First-principles data

In experiments on ZrSi2 (Cmcm), the work function is 3.95 eV. When the (001) face of ZrSi₂ (Cmcm) (9.2 Å thick) is calculated with DFT-LDA, the electron work function is 4.61 eV. When the (11-20) face of Al₂PAs (P3m1) (5.9 Å thick) is calculated with PBE+D3, the electron affinity χ is 4.34 eV.